DFT results

Task: estimate the r2SCAN+D4 result for BiIrBr [P-3m1, No. 164].
Answer: volume 26.6 A^3/atom

Q: What does r²SCAN give for Cs2KScF6 [Fm-3m, No. 225]?
A: The volume is 19.3 A^3/atom.